Within BLYP, indium incorporated on the germanium sublattice (site 1 of 2) in LaGe2TaO8 in I-4 (1 out of 4) (remark: doubtful: it includes the strain energy of another functional's geometry) is found to have an energy of substitution of 0.49 eV.
Within GGA-PBEsol, gallium incorporated on the boron sublattice in Sc2Rh5CuB2 in P4/mbm (1 out of 8) is found to have an energy of substitution of 1.17 eV.
Within SevenNet-0 (machine-learned potential), hafnium incorporated on the cadmium sublattice in Ag2CdSiS4 in Pmn2_1 (1 out of 4) is found to have an energy of substitution of -1.56 eV.
Phosphorus incorporated on the nitrogen sublattice in Hf6NO in P-31c (1 out of 4) was studied in SevenNet-l3i5 (machine-learned potential), where its energy of substitution equals 1.88 eV.
Within HSE06, germanium incorporated on the arsenic sublattice (site 2 of 3) in Ga8PAs5Sb2 in Pmm2 (1 out of 10) (remark: doubtful: it includes the strain energy of another functional's geometry) is found to have an energy of substitution of 1.55 eV.
Iodine incorporated on the tellurium sublattice (next to 4 Pb and 2 Sn) in PbSnSTe in P-1 (1 out of 8) was studied in LDA (remark: doubtful: it includes the strain energy of another functional's geometry), where its energy of substitution equals -0.40 eV.
Within r2SCAN+D3(BJ), lanthanum incorporated on the tantalum sublattice in 2H-TaS2 (1 out of 8) is found to have an energy of substitution of 0.92 eV.
Within r²SCAN, vanadium incorporated on the gallium sublattice in D03 Fe3Ga (1 out of 8) (remark: doubtful) is found to have an energy of substitution of -0.52 eV.
Cesium incorporated on the potassium sublattice (next to 7 K and 4 P) in K5AuP2 in P6_3/mmc (1 out of 30) was studied in HSE06, where its energy of substitution equals 0.13 eV.
Within HSE06, Co substituting for Ru in RuIr3 in I4/mmm (1 in 8) (remark: doubtful) is found to have an energy of substitution of -0.24 eV.
Within PET-OMat-S (machine-learned potential), molybdenum incorporated on the zirconium sublattice in rock-salt ZrC in Fm-3m (1 out of 16) is found to have an energy of substitution of 1.93 eV.
Within r²SCAN, cerium incorporated on the lanthanum sublattice (19-fold site) in La2Ti2SiO9 in C2/m (1 out of 4) (remark: doubtful: it includes the strain energy of another functional's geometry) is found to have an energy of substitution of 0.56 eV.
Within HSE06, rhodium incorporated on the antimony sublattice in Cu3SbSe4 in I-42m (1 out of 4) is found to have an energy of substitution of 0.70 eV.
Within MACE-MPA-0 (machine-learned potential), sodium incorporated on the calcium sublattice in CaSc2O4 in Cmcm (1 out of 6) is found to have an energy of substitution of 3.33 eV.
Within r2SCAN+rVV10, arsenic incorporated on the selenium sublattice in Nb3WSeTe7 in Cm (1 out of 4) (remark: doubtful: the cells may differ in a second way, such as a distortion that only some of them made, so their differences needn't come from the stated change) is found to have an energy of substitution of 1.01 eV.
Within MACE-MPA-0 (machine-learned potential), selenium incorporated on the sulfur sublattice (3-fold site) in K2SrZn2S4 in C2/m (1 out of 24) is found to have an energy of substitution of 0.09 eV.
Antimony incorporated on the selenium sublattice (site 1 of 4) in Ti2NbMoSe8 in P1 (1 out of 32) was studied in r2SCAN+D3(BJ), where its energy of substitution equals 2.11 eV.
Tungsten incorporated on the titanium sublattice (7-fold site) in Ti2PdNiSi4 in Pm (1 out of 8) was studied in optPBE-vdW (remark: doubtful: it includes the strain energy of another functional's geometry), where its energy of substitution equals 2.12 eV.
Within HSE06, germanium incorporated on the gallium sublattice in KGaPo2 in I4/mcm (1 out of 8) (remark: doubtful) is found to have an energy of substitution of 1.10 eV.
Within r²SCAN, cadmium incorporated on the magnesium sublattice (next to 3 In, 3 Ir, 4 Mg and 1 Ni) in Mg4IrNiIn2 in P-6m2 (1 out of 16) is found to have an energy of substitution of 0.24 eV.
Zirconium incorporated on the titanium sublattice in Ti2ZnSn in I4/mmm (1 out of 18) was studied in r²SCAN, where its energy of substitution equals -0.06 eV.
Within r2SCAN+rVV10, platinum incorporated on the iron sublattice (next to 1 Al and 13 Fe) in Fe8Al in I4/mmm (1 out of 24) (remark: doubtful: it includes the strain energy of another functional's geometry) is found to have an energy of substitution of -0.80 eV.
Rh substituting for Zn in wurtzite ZnO in P63mc (1 in 18) was studied in HSE06 (remark: doubtful: it includes the strain energy of another functional's geometry), where its energy of substitution equals 3.34 eV.
Indium incorporated on the nickel sublattice in ε-FeSi-type NiSi (1 out of 16) was studied in HSE06, where its energy of substitution equals 4.75 eV.
Chlorine incorporated on the selenium sublattice in wurtzite MgSe in P6_3mc (1 out of 18) was studied in r²SCAN, where its energy of substitution equals 1.75 eV.
Te substituting for As (site 6 of 6) in GaAl3B2As6 in P3m1 (1 in 18) was studied in HSE06 (remark: doubtful: it includes the strain energy of another functional's geometry), where its energy of substitution equals 1.90 eV.
Within HSE06, tin incorporated on the germanium sublattice in Sr2ZrGeO6 in Fm-3m (1 out of 4) (remark: doubtful: it includes the strain energy of another functional's geometry) is found to have an energy of substitution of 0.92 eV.
Within GGA-PBEsol, hafnium incorporated on the calcium sublattice in Ca2Zn3InGa4 in C222 (1 out of 6) is found to have an energy of substitution of 1.59 eV.
Within r²SCAN, tungsten incorporated on the vanadium sublattice in MgVO3 in Cmcm (1 out of 8) is found to have an energy of substitution of 3.45 eV.
Se substituting for S (site 1 of 3) in Cu2GeS3 in Fdd2 (1 in 12) was studied in SCAN+rVV10 (remark: doubtful: it includes the strain energy of another functional's geometry), where its energy of substitution equals 0.49 eV.
Lithium incorporated on the magnesium sublattice in Mg2Pd8Zn in Cmmm (1 out of 6) was studied in r²SCAN, where its energy of substitution equals 0.92 eV.
Within PET-OMat-S (machine-learned potential), Pb substituting for Sn in K2TiSnO6 in P4mm (1 in 4) is found to have an energy of substitution of 2.39 eV.